Computed values

* zinc-blende boron nitride, C_N-Be_B, charge -1, spin 1/2, about C3v symmetry, nucleus: B with 4 N at 1.53 to 1.58 Å, 4.08 Å from the atom with the most spin, mean of 3 alike: HSE06 e²qQ/h for ¹¹B -0.42 MHz, quadrupole asymmetry parameter 0.18, net unpaired spin inside the atomic Voronoi polyhedron 0.005 electrons, PAW-sphere s spin population of the atom 0.001 electrons, net p-electron spin within the atom's projector augmented-wave sphere 0.004 electrons